HfTa2Nb3C6 (P4/mmm) by PBEsol → electronic DOS in a window of about ±0.4 eV centered on the Fermi energy 0.332 states/eV per atom, G_H 218.6 GPa, E_Hill 532.9 GPa, elastic constant C11 586.8 GPa, elastic constant C12 241.4 GPa, elastic constant C13 116.7 GPa
sodium silver gold fluoride Na₂AgAuF₄ (Pm, No. 6) by LDA → electronic DOS in a window of about ±0.4 eV centered on the Fermi energy 0.249 states/eV per atom
Mg₃ZrSc₂Pd₆ intermetallic (Immm, No. 71) by HISS → electronic DOS in a window of about ±0.4 eV centered on the Fermi energy 0.466 states/eV per atom
Pr2CoCu3B4 (C222) by PBEsol → electronic DOS in a window of about ±0.4 eV centered on the Fermi energy 1.587 states/eV per atom, spin polarization P close to the Fermi level 62.57 %, highest spin moment of any atom 1.787 μ_B
ordered CGe₀.₅Si₂.₅ (Pmm2, No. 25) by r²SCAN → electronic DOS in a window of about ±0.4 eV centered on the Fermi energy 0.057 states/eV per atom, largest normal-mode wavenumber at the simulation cell's Brillouin-zone center 810.9 cm-1
Nb₄Au intermetallic (I4/m, No. 87) by r²SCAN → electronic DOS in a window of about ±0.4 eV centered on the Fermi energy 0.931 states/eV per atom, largest normal-mode wavenumber at the simulation cell's Brillouin-zone center 226.8 cm-1
LaZnIn2 (C2/m) by PBEsol → electronic DOS in a window of about ±0.4 eV centered on the Fermi energy 0.521 states/eV per atom, largest normal-mode wavenumber at the simulation cell's Brillouin-zone center 162.2 cm-1
Ni2Li (P-3m1) by PBEsol → electronic DOS in a window of about ±0.4 eV centered on the Fermi energy 1.237 states/eV per atom, spin polarization P close to the Fermi level -43.22 %, largest normal-mode wavenumber at the simulation cell's Brillouin-zone center 577.9 cm-1, highest spin moment of any atom 0.405 μ_B
LiLaCoCu (C2) by r²SCAN+rVV10 → electronic DOS in a window of about ±0.4 eV centered on the Fermi energy 0.542 states/eV per atom
lanthanum cobalt arsenide LaCo₂As₂ (Fmmm, No. 69) by HSE06 → electronic DOS in a window of about ±0.4 eV centered on the Fermi energy 0.302 states/eV per atom, spin polarization P close to the Fermi level -1.66 %, highest spin moment of any atom 1.891 μ_B
strontium cadmium copper oxide SrCdCu₄O₆ (Pmm2, No. 25), +1.2% isotropic strain within the (001) plane by rMS-RPBEl → electronic DOS in a window of about ±0.4 eV centered on the Fermi energy 0.295 states/eV per atom
HfTaPd₁₀ intermetallic (C2/m, No. 12) by PBEsol → electronic DOS in a window of about ±0.4 eV centered on the Fermi energy 0.524 states/eV per atom
Nb2Cr3Mo (R-3m) by r²SCAN+rVV10 → electronic DOS in a window of about ±0.4 eV centered on the Fermi energy 1.048 states/eV per atom, ΔH_mix relative to NbCr₂ (Fd3̄m) and NbMo₂ (Fd3̄m) 25.64 meV/atom
Ga₂Al₄N₅P (P3m1, No. 156), +2.25% isotropic strain within the (112̄0) plane by r²SCAN → electronic DOS in a window of about ±0.4 eV centered on the Fermi energy 0.048 states/eV per atom, E_strain 13.36 meV/atom, ⟨σ_∥⟩ (tension positive) 7.665 GPa
AgGeSiAs₃ (P1, No. 1) by HSE06 → electronic DOS in a window of about ±0.4 eV centered on the Fermi energy 0.083 states/eV per atom
magnesium niobium sulfide Mg₄NbS₅ (I4/m, No. 87) by r²SCAN → electronic DOS in a window of about ±0.4 eV centered on the Fermi energy 0.455 states/eV per atom, largest normal-mode wavenumber at the simulation cell's Brillouin-zone center 323.8 cm-1
La6AsP3Se2 (C2), +1.6% biaxial strain in the (100) plane by HISS+SOC → electronic DOS in a window of about ±0.4 eV centered on the Fermi energy 0.271 states/eV per atom, E_strain 5.828 meV/atom, ⟨σ_∥⟩ (tension positive) 2.050 GPa
FeCo2AlC (P4/mmm) by LDA → electronic DOS in a window of about ±0.4 eV centered on the Fermi energy 0.990 states/eV per atom, spin polarization P close to the Fermi level -13.85 %, highest spin moment of any atom 0.273 μ_B
Ta5Al (Cmmm) by r²SCAN+rVV10 → electronic DOS in a window of about ±0.4 eV centered on the Fermi energy 0.910 states/eV per atom
Zr₃Sc₃Ru₂Pd₄ intermetallic (I4/mmm, No. 139), biaxially strained by +1.6% in the (110) plane, cell otherwise fixed by PBEsol → electronic DOS in a window of about ±0.4 eV centered on the Fermi energy 0.702 states/eV per atom, E_strain 9.207 meV/atom, ⟨σ_∥⟩ (tension positive) 5.073 GPa
ordered PtSe₁.₂Te₀.₈ (P3m1, No. 156), +2.25% strain along [112̄0], no Poisson relaxation by r²SCAN+D3(BJ) → electronic DOS in a window of about ±0.4 eV centered on the Fermi energy 0.314 states/eV per atom, E_strain 5.941 meV/atom, uniaxial stress (tension positive) 3.773 GPa
tantalum niobium carbide Ta₅NbC₆ (P6̄2m, No. 189) by PBEsol → electronic DOS in a window of about ±0.4 eV centered on the Fermi energy 0.564 states/eV per atom, G_H 83.23 GPa, E_Hill 227.0 GPa, elastic constant C11 321.3 GPa, elastic constant C12 244.8 GPa, elastic constant C13 217.3 GPa
Co3NiGa4Ge4 (I-42m) by r²SCAN (remark: not the ground state) → electronic DOS in a window of about ±0.4 eV centered on the Fermi energy 0.318 states/eV per atom, spin polarization P close to the Fermi level -2.84 %, largest normal-mode wavenumber at the simulation cell's Brillouin-zone center 280.4 cm-1, highest spin moment of any atom 0.990 μ_B, ΔH_mix relative to CoGaGe (P4/nmm) and NiGaGe (P4/nmm) 0.427 meV/atom
tantalum molybdenum tungsten sulfide Ta₂MoWS₈ (P1, No. 1) by mBEEF (remark: doubtful: the cells may differ in a second way, such as a distortion that only some of them made, so their differences needn't come from the stated change) → electronic DOS in a window of about ±0.4 eV centered on the Fermi energy 0.410 states/eV per atom